Relaxed structures from a DFT study of SiH3 adsorbed on Si-terminated CoSi2(111) precovered with 2.7 Me-amd per nm²

They can include metastable forms and reference structures, such as a clean host or a free molecule. Learned potentials proposed many of the starting structures, and made any amorphous part.

A slab (C16Co48H39N8Si97), relaxed in rev-vdW-DF2 with the first 72 atoms held:
208
Lattice="13.1029 0 0 -6.5515 11.3475 0 0 0 27.5" pbc="T T F"
Si 4.368 0 6
Si 10.919 0 6
Si 1.092 1.891 6
Si 7.643 1.891 6
Si -2.184 3.783 6
Si 4.368 3.783 6
Si 1.092 5.674 6
Si 7.643 5.674 6
Si -2.184 7.565 6
Si 4.368 7.565 6
Si -5.46 9.456 6
Si 1.092 9.456 6
Co 2.184 0 6.772
Co 8.735 0 6.772
Co -1.092 1.891 6.772
Co 5.46 1.891 6.772
Co 2.184 3.783 6.772
Co 8.735 3.783 6.772
Co -1.092 5.674 6.772
Co 5.459 5.674 6.772
Co -4.368 7.565 6.772
Co 2.184 7.565 6.772
Co -1.092 9.456 6.772
Co 5.459 9.456 6.772
Si 0 0 7.544
Si 6.551 0 7.544
Si 3.276 1.891 7.544
Si 9.827 1.891 7.544
Si 0 3.783 7.544
Si 6.551 3.783 7.544
Si -3.276 5.674 7.544
Si 3.276 5.674 7.544
Si 0 7.565 7.544
Si 6.551 7.565 7.544
Si -3.276 9.456 7.544
Si 3.276 9.456 7.544
Si 2.184 0 9.088
Si 8.735 0 9.088
Si -1.092 1.891 9.088
Si 5.46 1.891 9.088
Si 2.184 3.783 9.088
Si 8.735 3.783 9.088
Si -1.092 5.674 9.088
Si 5.459 5.674 9.088
Si -4.368 7.565 9.088
Si 2.184 7.565 9.088
Si -1.092 9.456 9.088
Si 5.459 9.456 9.088
Co 0 0 9.861
Co 6.551 0 9.861
Co 3.276 1.891 9.861
Co 9.827 1.891 9.861
Co 0 3.783 9.861
Co 6.551 3.783 9.861
Co -3.276 5.674 9.861
Co 3.276 5.674 9.861
Co 0 7.565 9.861
Co 6.551 7.565 9.861
Co -3.276 9.456 9.861
Co 3.276 9.456 9.861
Si 4.368 0 10.633
Si 10.919 0 10.633
Si 1.092 1.891 10.633
Si 7.643 1.891 10.633
Si -2.184 3.783 10.633
Si 4.368 3.783 10.633
Si 1.092 5.674 10.633
Si 7.643 5.674 10.633
Si -2.184 7.565 10.633
Si 4.368 7.565 10.633
Si -5.46 9.456 10.633
Si 1.092 9.456 10.633
Si 3.265 1.888 12.174
Si 9.816 1.921 12.173
Si 0.01 3.809 12.171
Si 6.553 3.796 12.171
Si -3.261 5.657 12.175
Si 3.273 5.666 12.177
Si -0.015 7.564 12.168
Si 6.527 7.559 12.173
Si -3.249 9.455 12.182
Si 3.281 9.482 12.175
Si 0.011 11.343 12.177
Si 6.56 11.327 12.165
Co 10.939 0.046 12.941
Co 1.06 1.883 12.919
Co 7.653 5.686 12.935
Co -5.437 9.427 12.931
Co 1.094 9.432 12.939
Co 4.391 0.024 12.956
Co 7.618 1.901 12.964
Co -2.148 3.781 12.984
Co 4.377 3.76 12.956
Co 1.085 5.715 12.983
Co -2.189 7.542 12.966
Co 4.332 7.575 12.961
Si 8.74 0.009 13.639
Si 2.177 3.783 13.625
Si 5.462 9.465 13.636
Si 8.742 3.79 13.666
Si 5.456 5.681 13.655
Si 8.737 7.549 13.747
Si -1.099 9.447 13.699
Si -4.368 11.337 13.656
Si -1.087 1.904 13.77
Si 5.462 1.905 13.795
Si -1.087 5.673 13.766
Si 2.183 7.578 13.783
Si 4.389 0.051 15.239
Si 10.916 0.089 15.235
Si 1.069 1.859 15.188
Si 7.639 5.686 15.241
Si 1.091 9.438 15.216
Si 7.652 9.391 15.208
Si 7.576 1.924 15.29
Si 10.934 3.746 15.286
Si 4.43 3.769 15.284
Si 1.147 5.73 15.281
Si -2.224 7.533 15.251
Si 4.301 7.567 15.287
Co 8.694 0.024 15.903
Co 2.215 3.769 15.881
Co 8.735 3.773 15.935
Co 5.452 5.704 15.922
Co 5.422 9.481 15.9
Co -1.146 9.446 16.021
Co -4.38 11.328 15.961
Co -1.061 5.655 16.238
Co 8.741 7.526 16.155
Co -1.046 1.91 16.299
Co 2.159 7.613 16.318
Co 5.449 1.901 16.36
Si 3.168 1.885 16.546
Si 0.127 3.808 16.509
Si 6.588 11.24 16.544
Si 9.804 5.573 16.622
Si -0.083 7.611 16.575
Si 6.509 7.573 16.638
Si -3.311 9.522 16.649
Si 3.312 9.594 16.557
Si 0.033 11.264 16.576
Si 9.788 1.877 16.706
Si 6.58 3.87 16.738
Si 3.29 5.636 16.714
N -4.046 8.345 18.045
N -0.87 1.769 18.323
H 1.219 2.011 18.32
N 2.011 7.704 18.349
H -2.058 7.763 18.303
H 1.085 9.592 18.337
N 5.399 1.81 18.391
N 6.75 8.186 18.407
H -2.202 11.338 18.356
N 9.939 1.658 18.518
Si -0.844 5.349 18.529
N 3.025 5.645 18.53
H 7.892 1.379 18.625
H 3.712 3.693 18.622
N 6.556 3.789 18.571
H 7.634 5.561 18.613
H 4.752 7.769 18.79
C 7.922 8.627 18.807
C -2.953 7.874 18.922
C 0.413 1.771 19.025
H 0.356 4.566 19.035
C 4.74 0.707 19.089
C 11.157 1.645 19.088
C 2.439 6.707 19.113
C 1.482 8.868 19.058
C 5.947 2.745 19.16
H -1.975 4.634 19.239
C 5.564 8.348 19.249
C 8.745 1.434 19.311
C 3.379 4.476 19.314
C 7.185 4.857 19.329
H 5.242 9.401 19.295
H -0.651 6.58 19.393
H -3.22 6.907 19.382
H 0.644 0.781 19.457
H 2.273 9.379 19.641
H 3.886 1.061 19.7
H -2.703 8.601 19.713
H 0.661 8.592 19.744
H 5.438 0.159 19.75
H 0.436 2.524 19.83
H 8.784 0.471 19.852
H 2.507 4.081 19.866
H 6.455 5.415 19.944
H 8.576 2.249 20.034
H 7.999 4.487 19.978
H 4.192 4.693 20.026
H -4.182 10.085 20.021
C -5.047 9.412 20.081
H 7.155 10.016 20.25
H 5.756 7.965 20.265
C 11.29 1.529 20.584
C 2.295 6.768 20.611
C 5.885 2.638 20.662
H 12.025 0.758 20.857
H 1.228 6.746 20.886
H 6.386 1.72 21.007
H 11.654 2.485 20.997
H 4.841 2.574 21.005
H 2.714 7.707 21.003
H -4.916 8.757 20.959
H 10.34 1.29 21.07
H 2.794 5.933 21.11
H 6.358 3.493 21.156

A slab (C16Co48H39N8Si97), relaxed in rev-vdW-DF2 with the first 72 atoms held:
208
Lattice="13.1029 0 0 -6.5515 11.3475 0 0 0 27.5" pbc="T T F"
Si 4.368 0 6
Si 10.919 0 6
Si 1.092 1.891 6
Si 7.643 1.891 6
Si -2.184 3.783 6
Si 4.368 3.783 6
Si 1.092 5.674 6
Si 7.643 5.674 6
Si -2.184 7.565 6
Si 4.368 7.565 6
Si -5.46 9.456 6
Si 1.092 9.456 6
Co 2.184 0 6.772
Co 8.735 0 6.772
Co -1.092 1.891 6.772
Co 5.46 1.891 6.772
Co 2.184 3.783 6.772
Co 8.735 3.783 6.772
Co -1.092 5.674 6.772
Co 5.459 5.674 6.772
Co -4.368 7.565 6.772
Co 2.184 7.565 6.772
Co -1.092 9.456 6.772
Co 5.459 9.456 6.772
Si 0 0 7.544
Si 6.551 0 7.544
Si 3.276 1.891 7.544
Si 9.827 1.891 7.544
Si 0 3.783 7.544
Si 6.551 3.783 7.544
Si -3.276 5.674 7.544
Si 3.276 5.674 7.544
Si 0 7.565 7.544
Si 6.551 7.565 7.544
Si -3.276 9.456 7.544
Si 3.276 9.456 7.544
Si 2.184 0 9.088
Si 8.735 0 9.088
Si -1.092 1.891 9.088
Si 5.46 1.891 9.088
Si 2.184 3.783 9.088
Si 8.735 3.783 9.088
Si -1.092 5.674 9.088
Si 5.459 5.674 9.088
Si -4.368 7.565 9.088
Si 2.184 7.565 9.088
Si -1.092 9.456 9.088
Si 5.459 9.456 9.088
Co 0 0 9.861
Co 6.551 0 9.861
Co 3.276 1.891 9.861
Co 9.827 1.891 9.861
Co 0 3.783 9.861
Co 6.551 3.783 9.861
Co -3.276 5.674 9.861
Co 3.276 5.674 9.861
Co 0 7.565 9.861
Co 6.551 7.565 9.861
Co -3.276 9.456 9.861
Co 3.276 9.456 9.861
Si 4.368 0 10.633
Si 10.919 0 10.633
Si 1.092 1.891 10.633
Si 7.643 1.891 10.633
Si -2.184 3.783 10.633
Si 4.368 3.783 10.633
Si 1.092 5.674 10.633
Si 7.643 5.674 10.633
Si -2.184 7.565 10.633
Si 4.368 7.565 10.633
Si -5.46 9.456 10.633
Si 1.092 9.456 10.633
Si 6.543 0.023 12.167
Si 13.097 0.008 12.174
Si 3.278 1.87 12.194
Si 9.814 1.9 12.186
Si -0.014 3.761 12.164
Si 6.544 3.762 12.17
Si 3.277 5.637 12.169
Si -3.239 5.671 12.187
Si -0.009 7.564 12.164
Si 6.556 7.563 12.165
Si -3.229 9.467 12.183
Si 3.26 9.497 12.177
Co 1.066 5.643 12.901
Co 7.648 5.662 12.9
Co 4.36 7.573 12.902
Co -5.434 9.455 12.897
Co 1.042 9.483 12.935
Co 4.412 0.007 13.029
Co 10.93 0.033 12.992
Co 1.066 1.893 12.953
Co 7.623 1.881 12.981
Co 4.376 3.744 12.984
Co -2.159 3.768 12.992
Co -2.151 7.574 13.001
Si 2.173 7.56 13.548
Si 5.462 5.674 13.627
Si -4.359 7.561 13.64
Si 5.472 9.456 13.636
Si 8.739 -0.001 13.71
Si 2.187 3.78 13.697
Si 8.736 3.784 13.659
Si -4.362 11.344 13.664
Si -1.093 1.899 13.821
Si 5.473 1.896 13.845
Si -1.092 5.664 13.754
Si -1.1 9.456 13.832
Si 1.065 1.906 15.238
Si 1.099 5.658 15.173
Si 7.635 5.674 15.188
Si 4.357 7.588 15.205
Si -5.447 9.439 15.18
Si 1.06 9.473 15.226
Si 10.943 0.054 15.321
Si 7.647 1.89 15.298
Si -2.158 3.759 15.312
Si 4.42 3.78 15.303
Si -2.184 7.576 15.313
Si -2.139 11.339 15.352
Co 2.125 7.574 15.774
Co 2.197 0.013 15.944
Co 8.746 3.777 15.927
Co 5.448 5.707 15.893
Co 8.726 7.558 15.918
Co 5.462 9.48 15.911
Co 2.231 3.84 16.019
Co 2.221 11.283 16.014
Co -1.092 5.666 16.185
Co -1.04 1.924 16.354
Co 5.49 1.913 16.37
Co -1.097 9.451 16.377
Si 0.087 7.513 16.528
Si 6.679 0.001 16.644
Si 3.188 1.914 16.556
Si 0.121 3.862 16.632
Si 9.744 5.669 16.616
Si 6.546 7.577 16.569
Si -6.48 11.238 16.593
Si 9.793 1.89 16.727
Si 6.608 3.893 16.689
Si 3.272 5.85 16.698
Si 3.296 9.268 16.722
Si -3.368 9.449 16.711
H 4.234 0.221 18.429
N -0.926 1.817 18.377
H 1.177 1.834 18.371
N 5.272 2.034 18.397
N -1.044 9.275 18.406
H 1.041 9.491 18.448
N 9.882 1.807 18.548
N 6.44 4.012 18.507
Si -1.193 5.62 18.496
H 7.626 5.724 18.526
N 3.267 6.313 18.528
N 3.554 8.695 18.513
N -3.341 9.299 18.531
H 7.816 1.683 18.625
H -5.412 9.513 18.602
H 3.253 4.238 18.747
H 4.391 10.593 18.677
C 4.6 0.969 19.135
C 11.091 1.797 19.138
C 0.351 1.851 19.091
C 5.757 3.032 19.126
H -1.697 4.355 19.147
H -2.119 6.635 19.129
C 3.34 7.514 19.134
C -2.146 9.165 19.137
C 0.224 9.238 19.135
C 7.031 5.127 19.232
C 8.656 1.759 19.325
H 0.097 5.873 19.267
C -4.589 9.239 19.278
C 3.974 9.829 19.347
C 3.106 5.126 19.38
H 0.428 8.235 19.553
H 3.724 1.339 19.703
H 0.447 2.773 19.696
H 6.261 5.792 19.664
H 8.312 8.221 19.659
H 5.289 0.474 19.845
H 0.473 0.977 19.757
H 2.086 5.057 19.796
H 8.528 2.667 19.938
H 3.134 10.282 19.904
H 8.614 0.87 19.98
H 7.713 4.787 20.031
H 0.242 9.974 19.962
H 4.767 9.54 20.057
H -4.591 9.951 20.121
H 3.839 5.115 20.199
C 11.203 1.774 20.639
C 5.605 3.037 20.626
C 3.194 7.53 20.641
C -2.093 8.947 20.626
H 4.558 2.873 20.917
H -1.246 8.306 20.898
H 11.783 0.9 20.975
H -1.366 2.672 20.986
H 2.423 6.817 20.958
H -3.009 8.468 20.987
H 2.907 8.52 21.007
H 10.226 1.749 21.128
H 6.191 2.216 21.07
H 5.946 3.978 21.069
H 4.135 7.244 21.143
H -1.977 9.908 21.156

A slab (C16Co48H39N8Si97), relaxed in rev-vdW-DF2 with the first 72 atoms held:
208
Lattice="13.1029 0 0 -6.5515 11.3475 0 0 0 27.5" pbc="T T F"
Si 4.368 0 6
Si 10.919 0 6
Si 1.092 1.891 6
Si 7.643 1.891 6
Si -2.184 3.783 6
Si 4.368 3.783 6
Si 1.092 5.674 6
Si 7.643 5.674 6
Si -2.184 7.565 6
Si 4.368 7.565 6
Si -5.46 9.456 6
Si 1.092 9.456 6
Co 2.184 0 6.772
Co 8.735 0 6.772
Co -1.092 1.891 6.772
Co 5.46 1.891 6.772
Co 2.184 3.783 6.772
Co 8.735 3.783 6.772
Co -1.092 5.674 6.772
Co 5.459 5.674 6.772
Co -4.368 7.565 6.772
Co 2.184 7.565 6.772
Co -1.092 9.456 6.772
Co 5.459 9.456 6.772
Si 0 0 7.544
Si 6.551 0 7.544
Si 3.276 1.891 7.544
Si 9.827 1.891 7.544
Si 0 3.783 7.544
Si 6.551 3.783 7.544
Si -3.276 5.674 7.544
Si 3.276 5.674 7.544
Si 0 7.565 7.544
Si 6.551 7.565 7.544
Si -3.276 9.456 7.544
Si 3.276 9.456 7.544
Si 2.184 0 9.088
Si 8.735 0 9.088
Si -1.092 1.891 9.088
Si 5.46 1.891 9.088
Si 2.184 3.783 9.088
Si 8.735 3.783 9.088
Si -1.092 5.674 9.088
Si 5.459 5.674 9.088
Si -4.368 7.565 9.088
Si 2.184 7.565 9.088
Si -1.092 9.456 9.088
Si 5.459 9.456 9.088
Co 0 0 9.861
Co 6.551 0 9.861
Co 3.276 1.891 9.861
Co 9.827 1.891 9.861
Co 0 3.783 9.861
Co 6.551 3.783 9.861
Co -3.276 5.674 9.861
Co 3.276 5.674 9.861
Co 0 7.565 9.861
Co 6.551 7.565 9.861
Co -3.276 9.456 9.861
Co 3.276 9.456 9.861
Si 4.368 0 10.633
Si 10.919 0 10.633
Si 1.092 1.891 10.633
Si 7.643 1.891 10.633
Si -2.184 3.783 10.633
Si 4.368 3.783 10.633
Si 1.092 5.674 10.633
Si 7.643 5.674 10.633
Si -2.184 7.565 10.633
Si 4.368 7.565 10.633
Si -5.46 9.456 10.633
Si 1.092 9.456 10.633
Si 13.086 0.002 12.166
Si 3.286 1.883 12.168
Si 9.793 1.919 12.177
Si 0.022 3.798 12.18
Si 6.552 3.759 12.172
Si -3.279 5.678 12.165
Si 3.277 5.66 12.179
Si 0.021 7.578 12.17
Si 6.536 7.574 12.179
Si -3.253 9.47 12.18
Si 3.258 9.461 12.163
Si -0.012 11.343 12.185
Co 10.878 0.025 12.916
Co 1.101 1.866 12.921
Co -2.172 3.807 12.925
Co 7.633 5.661 12.912
Co -2.165 7.555 12.927
Co 4.361 0.029 13.011
Co 7.614 1.875 12.998
Co 4.386 3.752 12.954
Co 1.098 5.712 12.998
Co 4.325 7.572 12.966
Co -5.443 9.479 12.951
Co 1.107 9.457 12.974
Si -1.096 1.907 13.648
Si 2.19 3.78 13.634
Si 5.452 5.671 13.648
Si -4.365 7.561 13.637
Si 5.444 9.476 13.587
Si 8.735 3.782 13.69
Si -1.08 5.677 13.741
Si -1.095 9.451 13.677
Si 8.72 0.008 13.757
Si 5.465 1.893 13.823
Si 2.184 7.582 13.812
Si -4.367 11.345 13.77
Si 10.879 0.026 15.177
Si 1.103 1.852 15.189
Si -2.162 3.827 15.202
Si 7.639 5.651 15.206
Si -2.2 7.499 15.215
Si 4.327 0.007 15.314
Si 7.635 1.91 15.305
Si 4.434 3.782 15.265
Si 1.123 5.713 15.309
Si 4.33 7.557 15.288
Si -5.388 9.458 15.261
Si 1.116 9.454 15.258
Co 5.508 9.452 15.829
Co 2.207 3.78 15.894
Co 5.445 5.692 15.925
Co 8.752 7.525 15.914
Co -1.073 1.891 15.955
Co 8.763 3.765 15.992
Co -1.117 9.43 15.966
Co -1.067 5.64 16.223
Co 2.173 11.345 16.165
Co 2.181 0.022 16.293
Co 2.174 7.644 16.32
Co 5.486 1.907 16.382
Si 3.233 1.986 16.541
Si 0.064 3.719 16.536
Si -0.031 11.25 16.54
Si 6.453 11.328 16.503
Si 9.933 1.955 16.649
Si -0.1 7.583 16.577
Si 6.579 7.554 16.558
Si 3.405 9.521 16.62
Si 6.586 3.895 16.739
Si 3.276 5.653 16.72
Si 9.778 5.664 16.658
Si -3.276 9.387 16.699
N 9.322 0.673 18.038
N 1.818 0.021 18.311
H 1.132 2.008 18.326
H 7.806 2.052 18.256
N 1.862 7.701 18.339
H 4.483 0.005 18.399
N 5.392 1.889 18.417
H 1.084 9.651 18.358
N 3.871 9.992 18.377
Si -1.018 5.154 18.504
N 2.935 5.666 18.534
N -3.588 9.38 18.503
N 6.458 3.918 18.571
H 7.496 5.721 18.599
H 3.736 3.761 18.657
H -2.322 7.754 18.682
H 4.648 8.084 18.715
C 3.616 11.214 18.791
C 8.397 1.414 18.91
C 1.262 1.173 19.025
H -2.05 4.165 19.006
C 1.211 8.807 19.047
C 4.865 0.728 19.124
H 0.264 4.545 19.07
C 2.243 6.674 19.094
C -4.342 10.342 19.059
C 5.879 2.865 19.176
C 4.677 9.076 19.185
H 5.732 9.391 19.22
C 3.278 4.497 19.326
C 7.064 5.01 19.318
C -3.058 8.286 19.296
H 0.204 8.528 19.409
H 7.745 0.71 19.454
H 0.273 0.97 19.466
H -1.143 6.308 19.477
H 8.922 2.07 19.625
H -3.835 7.556 19.585
H 5.648 0.215 19.719
H 4.044 0.999 19.812
H 1.94 1.511 19.831
H 2.378 4.025 19.757
H 6.318 5.56 19.921
H 1.806 9.15 19.912
H 10.951 1.473 19.973
H 7.88 4.659 19.974
C 10.744 0.397 20.071
H 3.986 4.747 20.134
H -2.542 8.647 20.202
H 4.272 9.009 20.209
H 5.124 11.226 20.323
C -4.672 10.236 20.526
C 1.935 6.655 20.569
C 5.827 2.779 20.679
H 0.888 6.936 20.744
H -4.889 9.192 20.794
H -5.534 10.854 20.794
H 10.048 0.258 20.916
H 6.449 1.943 21.039
H 4.803 2.583 21.027
H 2.097 5.669 21.012
H 2.57 7.379 21.106
H -3.821 10.561 21.148
H 6.184 3.698 21.154

A slab (C16Co48H39N8Si97), relaxed in rev-vdW-DF2 with the first 72 atoms held:
208
Lattice="13.1029 0 0 -6.5515 11.3475 0 0 0 27.5" pbc="T T F"
Si 4.368 0 6
Si 10.919 0 6
Si 1.092 1.891 6
Si 7.643 1.891 6
Si -2.184 3.783 6
Si 4.368 3.783 6
Si 1.092 5.674 6
Si 7.643 5.674 6
Si -2.184 7.565 6
Si 4.368 7.565 6
Si -5.46 9.456 6
Si 1.092 9.456 6
Co 2.184 0 6.772
Co 8.735 0 6.772
Co -1.092 1.891 6.772
Co 5.46 1.891 6.772
Co 2.184 3.783 6.772
Co 8.735 3.783 6.772
Co -1.092 5.674 6.772
Co 5.459 5.674 6.772
Co -4.368 7.565 6.772
Co 2.184 7.565 6.772
Co -1.092 9.456 6.772
Co 5.459 9.456 6.772
Si 0 0 7.544
Si 6.551 0 7.544
Si 3.276 1.891 7.544
Si 9.827 1.891 7.544
Si 0 3.783 7.544
Si 6.551 3.783 7.544
Si -3.276 5.674 7.544
Si 3.276 5.674 7.544
Si 0 7.565 7.544
Si 6.551 7.565 7.544
Si -3.276 9.456 7.544
Si 3.276 9.456 7.544
Si 2.184 0 9.088
Si 8.735 0 9.088
Si -1.092 1.891 9.088
Si 5.46 1.891 9.088
Si 2.184 3.783 9.088
Si 8.735 3.783 9.088
Si -1.092 5.674 9.088
Si 5.459 5.674 9.088
Si -4.368 7.565 9.088
Si 2.184 7.565 9.088
Si -1.092 9.456 9.088
Si 5.459 9.456 9.088
Co 0 0 9.861
Co 6.551 0 9.861
Co 3.276 1.891 9.861
Co 9.827 1.891 9.861
Co 0 3.783 9.861
Co 6.551 3.783 9.861
Co -3.276 5.674 9.861
Co 3.276 5.674 9.861
Co 0 7.565 9.861
Co 6.551 7.565 9.861
Co -3.276 9.456 9.861
Co 3.276 9.456 9.861
Si 4.368 0 10.633
Si 10.919 0 10.633
Si 1.092 1.891 10.633
Si 7.643 1.891 10.633
Si -2.184 3.783 10.633
Si 4.368 3.783 10.633
Si 1.092 5.674 10.633
Si 7.643 5.674 10.633
Si -2.184 7.565 10.633
Si 4.368 7.565 10.633
Si -5.46 9.456 10.633
Si 1.092 9.456 10.633
Si 3.251 1.884 12.173
Si 9.812 1.888 12.168
Si 0.005 3.807 12.175
Si 6.578 3.78 12.182
Si -3.265 5.668 12.177
Si 3.284 5.652 12.165
Si -0.011 7.593 12.173
Si 6.541 7.56 12.174
Si -3.274 9.469 12.171
Si 3.285 9.481 12.171
Si 0.015 11.33 12.175
Si 6.548 11.338 12.177
Co 4.377 0.011 12.935
Co 4.39 3.752 12.931
Co 10.921 3.757 12.939
Co 1.111 5.718 12.941
Co 4.335 7.555 12.919
Co 10.912 0.04 12.983
Co 1.056 1.9 12.962
Co 7.638 1.867 12.966
Co 7.666 5.696 12.956
Co -2.21 7.574 12.964
Co 7.652 9.433 12.956
Co 1.127 9.453 12.984
Si 2.186 3.79 13.636
Si -1.087 5.681 13.638
Si 5.452 9.456 13.625
Si 2.18 0.005 13.655
Si 5.462 1.873 13.747
Si 8.728 3.772 13.7
Si 5.459 5.662 13.657
Si -1.086 9.462 13.666
Si -1.093 1.902 13.783
Si -4.366 7.577 13.795
Si 2.188 7.577 13.769
Si 2.188 11.345 13.766
Si 4.363 0.009 15.242
Si 4.376 3.715 15.208
Si 10.917 3.761 15.217
Si 7.664 5.722 15.239
Si 1.088 5.76 15.235
Si 4.344 7.529 15.188
Si 10.974 0.054 15.281
Si 1.025 1.89 15.287
Si 7.603 1.856 15.251
Si -2.252 7.595 15.29
Si -5.398 9.44 15.284
Si 1.107 9.417 15.286
Co 2.176 0.026 15.922
Co 2.146 3.805 15.9
Co -1.134 5.694 15.902
Co -1.093 9.444 15.936
Co 5.49 9.44 15.88
Co 8.681 3.769 16.022
Co 5.446 5.652 15.962
Co 5.465 1.849 16.155
Co 2.214 11.326 16.238
Co -1.117 1.936 16.319
Co 2.229 7.581 16.299
Co 8.723 7.571 16.359
Si 3.312 5.563 16.543
Si 6.443 7.556 16.546
Si 3.402 9.479 16.509
Si 3.233 1.896 16.637
Si 9.744 1.935 16.576
Si 0.035 3.917 16.557
Si 9.86 5.587 16.576
Si -0.024 11.243 16.622
Si 6.515 3.845 16.651
Si -0.04 7.548 16.706
Si -3.248 9.541 16.739
Si 6.565 11.306 16.714
N 5.78 2.667 18.046
H 7.769 2.085 18.302
H -2.185 3.914 18.339
N 2.405 7.431 18.322
H 4.49 7.697 18.323
N 11.839 2.024 18.35
N 3.473 2.508 18.406
H 7.619 5.661 18.354
N 8.673 7.478 18.39
N 0.111 7.32 18.516
Si 2.43 11.015 18.529
N 6.3 11.312 18.53
H -1.938 7.06 18.622
H 6.988 9.36 18.62
N -3.272 9.457 18.572
H -2.198 11.231 18.617
H 1.473 2.095 18.782
C 4.645 2.945 18.808
C 6.874 2.196 18.922
C 3.688 7.437 19.025
H 3.629 10.23 19.035
C 12.265 1.025 19.113
C -1.793 3.188 19.06
C 8.015 6.374 19.088
C 1.329 7.298 19.085
C 2.286 2.667 19.247
C -3.882 8.412 19.16
H 1.298 10.299 19.237
H 1.968 3.721 19.3
C -1.084 7.095 19.308
C 6.651 10.141 19.312
C -2.642 10.524 19.332
H 9.174 0.898 19.394
H 6.608 1.229 19.383
H 3.931 6.443 19.441
H -1.002 3.695 19.647
H 7.125 2.923 19.712
H 10.487 2.912 19.743
H 8.716 5.821 19.742
H 7.165 6.726 19.705
H -1.054 6.124 19.833
H 3.701 8.178 19.841
H 5.778 9.744 19.86
H 5.643 4.398 20.03
H -1.242 7.9 20.044
H -1.825 10.152 19.976
H -5.641 10.357 20.027
H -3.37 11.077 19.952
C 4.779 3.724 20.086
H 2.475 2.277 20.261
H 3.877 4.326 20.26
C 12.119 1.084 20.611
C 1.46 7.161 20.58
C -3.94 8.302 20.662
H 2.221 6.413 20.844
H 11.051 1.069 20.883
H -0.56 2.02 21.005
H 4.912 3.064 20.961
H -3.444 7.38 21.003
H 1.787 8.122 21.011
H 8.119 8.242 21.008
H 12.612 0.245 21.109
H 0.517 6.879 21.057
H -3.461 9.152 21.157
